We ran HSE06 hybrid DFT on Vac_H in tetragonal C4H6AgN3 (I-42d, no. 122) (at (0.06, 0.62, 0.63) on a 16e lattice site) and found that its ε(0/−1) − Ev is 2.78 eV and its Ec − ε(0/−1) is 1.49 eV. When Al_Mg in tetragonal ordered Mg0.4Cd0.2Zn0.4Te (I-4m2, no. 119) is calculated with HSE06 hybrid DFT (remark: further charges may be stable), the ε(+1/−1) − Ev is 2.27 eV and the Ec − ε(+1/−1) is 0.05 eV. We ran HSE06 hybrid DFT on Ti_In in orthorhombic indium titanate (Pnma, no. 62) (multiplicity 4, Wyckoff letter c, fractional position 0.17, 0.25, 0.74) (remark: further charges may be stable) and found that its ε(+1/0) − Ev is 3.16 eV and its Ec − ε(+1/0) is 0.53 eV. When S_P in trigonal AlGeP (P3m1, no. 156) (Wyckoff site 1b, x = 1/3, y = 2/3, z = 0.08) is calculated with HSE06 hybrid DFT (remark: further charges may be stable), the ε(+1/0) − Ev is 1.25 eV and the Ec − ε(+1/0) is 0.04 eV. We ran HSE06 hybrid DFT on Vac_O in triclinic Te2O3F2 (P-1, no. 2) (crystallographic site 2i, (x, y, z) = (0.39, 0.15, 0.07)) (remark: further charges may be stable) and found that its ε(+2/0) − Ev is 2.32 eV, its Ec − ε(+2/0) is 2.34 eV, its ε(0/−2) − Ev is 3.39 eV and its Ec − ε(0/−2) is 1.27 eV. We ran r2SCAN with HSE06 band edges on Vac_Ga in strontium hexagallate magnetoplumbite (Wyckoff site 2a, x = 0, y = 0, z = 0) (remark: further charges may be stable; By its imaginary polar vibration the perfect crystal would distort at 0 K, and these numbers are for the undistorted form) and found that its ε(+1/−1) − Ev is 0.41 eV, its Ec − ε(+1/−1) is 3.58 eV, its ε(−2/−3) − Ev is 1.55 eV and its Ec − ε(−2/−3) is 2.43 eV. When F_O in NASICON-type RbSn2(PO4)3 (site (0.03, 0.83, 0.1), multiplicity 18, Wyckoff letter f) is calculated with r2SCAN with HSE06 band edges, the ε(+1/0) − Ev is 4.53 eV, the Ec − ε(+1/0) is 1.17 eV, the ε(0/−1) − Ev is 4.54 eV and the Ec − ε(0/−1) is 1.16 eV. When Na vacancy in Na5Nd4Si4O16F (I-4) (site 2a at 0 0 0) is calculated with r2SCAN with HSE06 band edges (remark: further charges may be stable; 4f levels left out), the ε(0/−1) − Ev is 1.30 eV and the Ec − ε(0/−1) is 5.02 eV.